We ran r2SCAN-D4//ωB97X-D3(BJ) on the gas-phase dissociative ionization e⁻ + n-C4F9 → n-C3F7 + CF2⁺ + 2 e⁻ (parent molecule: nonafluorobutyl radical) (remark: not checked against measurements) and found that its thermodynamic energy threshold E_thr at 0 K is 13.38 eV.

When gaseous WO2I2⁺ (doublet, cation of: diiododioxotungsten) is calculated with ωB97X-D3(BJ), the E_ZPE is 0.212 eV, the smallest harmonic wavenumber is 60 1/cm and the highest ν_harm is 1107 1/cm.

When an H atom (of a hydroxyl; nearest O at 0.973 and 2.37 Å; its O has Ga at 2.08 Å (which has 5 O), Zn at 2.11 Å (4 O), In at 2.19 Å (5 O)) at an O vacancy holding two H (charge +2; as one H on metal and a hydroxyl; the missing O was bonded to 2 In and 1 Ga; nearest metals Ga at 1.8 Å, In at 2.1 Å, In at 3.0 Å, Ga at 3.7 Å and Ga at 3.7 Å) in amorphous InGaZnO₄ is calculated with HSE06 on r2SCAN geometries (remark: such values missed their lab check, which had only other elements; a learned potential made the glass), the C_Q(²H) is 0.279 MHz and the electric field gradient asymmetry parameter is 0.06.

When CH₂CH₂I/Mo(110) is calculated with optB88-vdW//rev-vdW-DF2 (remark: the same calculation in rev-vdW-DF2 missed its lab check; some starts fell apart, so it may be short-lived), the formation energy w.r.t. CH₄(g) + HI(g) + H₂(g) is 0.85 eV.

When Co substituting for Si at the coincidence interface of B20 CoSi(001) with N-terminated TiN(111) (one antisite atom per 1.15 nm², matched at 6:15 surface cells, rotated by 0°, TiN strained by 1.5% and -2.4%) is calculated with DFT-PBEsol (remark: the same calculation in r2SCAN missed its lab check; an idealized interface, with no sites tried inside the TiN; the interface was relaxed in a higher electronic state), the per-antisite change in the ideal work of separation (Rice–Wang), TiN fracture surface, negative if embrittling is 0.96 eV.

We ran LC-ωPBE-D3(BJ)/SMD//B3LYP-D4 on the aqueous cleavage of the Si-Si bond of SiF-Si under the dimer of a nine-atom cage cut from Si(100) and capped with H (a cluster model of silicon) by F⁻ (3 further explicit waters, etchant at 1 mol/L, associative path) (remark: this method missed its lab check; in ωB97M-V/SMD it lies below a neighboring minimum, so is no barrier from that side) and found that its relative Gibbs energy of TS1 (Si-F formation, 25 °C, separated reactants taken as zero) is 34.2 kJ/mol.

When InGaZnO₄:Hf (R3m) at a doping concentration of 7.7×10²⁰ cm⁻³ (6.25% of Zn replaced) (crystal with Ga and Zn in separate layers, periodic array of neutral dopants, at the undoped r2SCAN lattice, no spin-orbit coupling) is calculated with LAK on r2SCAN geometries (remark: not checked against measurements), the height of the Fermi level above the conduction band bottom in the undoped crystal with the same free-electron density and a uniform neutralising background is 1.390 eV.

When bcc W(110) with 7.9 F atoms per nm², deposited at random and annealed (mean of 2 samples, 114 Å² surface cell) is calculated with r2SCAN + Boltzmann transport (remark: this method missed its lab check), the 1 - p (0 for a specular surface) is 0.496, the resistivity increase due to surface scattering times film thickness, per surface, for thick films, averaged over the direction of current flow is 7.22 μΩ cm nm, the (ρ_film − ρ_0)·t/2 for a thick film with two identical surfaces, j ∥ [001] is 8.26 μΩ cm nm and the (ρ_film − ρ_0)·t/2 for a thick film with two identical surfaces, j ∥ [11̄0] is 6.18 μΩ cm nm.

When the bcc Mo(110) / I4/mmm Pt2Si(112) junction (listed from the bottom up, matched at 6:2 surface cells, strained by up to 2.9%, each crystal's close-packed rows turned from the last one's by 16°) is calculated with r2SCAN + Landauer transport (remark: this method missed its lab check on sharp joins of pure metals; an idealized interface), the area-specific resistance is 1.99 fΩ m², the average reflection probability R for electrons incident from the lower Mo side is 71.1 %, the average electron reflection probability on incidence from the upper Pt₂Si is 58.2 % and the Landauer conductance per unit area is 0.3245 ×10¹⁵ S/m².

We ran B2GP-PLYP-D3(BJ)//ωB97X-D3(BJ) on the gas-phase electron-impact dissociative ionization e + MnO(OH) → MnO⁺ + OH + 2e (remark: not checked against measurements) and found that its thermodynamic energy threshold E_thr at 0 K is 12.20 eV.

When NaCl-type ZnO with Ca substituting 25% of the cations (stress-free, one quasi-random Zn36Ca12O48 cell) is calculated with DFT-r2SCAN (remark: the same calculation in r2SCAN+rVV10 missed its lab check), the relative energy with respect to the wurtzite phase is 94.4 meV per formula unit.

We ran LDA on r2SCAN+rVV10 geometries on a β-Ga₂O₃(001) slab in vacuum (6 cation layers, bulk space group C2/m) (indexed on a 12.2 × 3.0 × 5.8 Å cell, 2×1 cell, with 1 × (O added as a peroxide) on each face per 37 Å² cell) (remark: not checked against measurements) and found that its surface energy γ (mean of both faces, relative to the crystal and free O2 at 0 K) is 1.44 J/m^2, its energy relative to the bulk β (C2/m) phase and free O2 at 0 K is 279.7 meV per cation, its adsorption energy per O atom as peroxide, relative to the bare film and O₂ (negative if favorable) is -0.590 eV and its absolute vacuum-level difference between the two surfaces is 0.00 eV.

We ran r2SCAN-D4//ωB97X-D3(BJ) on the gas-phase reaction Hf(MeCp)2(CH3)2 + cyclo[OSiH2OSiH2] → Hf(OSiH2OSiH2CH3)(MeCp)2(CH3) (second reactant: a molecular model of a siloxane ring of two Si; surface modeled: silica) (remark: not checked against measurements) and found that its enthalpy barrier at 298 K with respect to the free reactants on the singlet potential energy surface is 9.6 kJ/mol.

When H diffusion along the Σ11 (113)[1-10] symmetric tilt grain boundary in fcc Al is calculated with DFT-r2SCAN (remark: this method missed its lab check), the relative energy of substitutional H, referenced to the most stable H state there is 0.46 eV and the relative energy of interstitial H, referenced to the most stable H state there is 0.00 eV.

We ran RPBE//rev-vdW-DF2 on SiH₃* → SiH₂* + H* on the Si-terminated TaSi₂(101̄2) surface and found that its activation energy from the adsorbed reactant is 0.17 eV.

When polar orthorhombic (Pca21) Hf0.5Zr0.5O2 with Ti on 12.5% of the cation sites (stress-free, one quasi-random Hf14Zr14Ti4O64 cell, uniform polarization reversal with the polar and spacer layers swapping roles) is calculated with DFT-r2SCAN (remark: not checked against measurements; another path to the same state is lower), the ferroelectric switching energy barrier is 29.5 meV per formula unit.